{"formula": "CsOCN", "sg": "Ima2, no. 46", "xc": "HSE06", "computed minimum direct band gap [eV]": 5.99, "computed electronic band gap E_g with SOC included [eV]": 5.96}